First-principles data

Within r2SCAN+rVV10, antipolar orthorhombic (Pbca) HfO2 with Si on 6.25% of the cation sites, with the dopants filling adjacent cation planes in turn, normal to the polar phase's b axis (stress-free, Hf30Si2O64 cell) is found to have an effective coordination number of Si of 4.8, a mean bond length of Si of 1.766 Å, an effective coordination number of Hf of 6.8, a mean bond length of Hf of 2.129 Å, an effective coordination number of O of 3.2 and a mean bond length of O of 2.086 Å.

Within r2SCAN+rVV10, Si-substituted ZrO2 with the tetragonal P42/nmc structure and an Si cation fraction of 6.25% (clamped to the polar phase's (001) plane at -2% biaxial strain, in its own lowest orientation, one quasi-random Zr30Si2O64 cell) is found to have an effective coordination number of Si of 4.0, a mean bond length of Si of 1.672 Å, an effective coordination number of Zr of 6.5, a mean bond length of Zr of 2.132 Å, an effective coordination number of O of 3.0 and a mean bond length of O of 2.073 Å.